Computed values

crystal & system & functional & remark & net spin moment (charge state 0) [μB] & shortest distance across the vacancy, Al-Al (charge state 0) [Å] \\
\hline
V_O near the interface of an amorphous Al$_{2}$O$_{3}$ layer on bixbyite In$_{2}$O$_{3}$(001) & a-Al$_{2}$O$_{3}$ side, 5.1 Å from interface 2, site with 3 Al nearest neighbors & HSE06 & one site in one model & 0.00 & 2.66 \\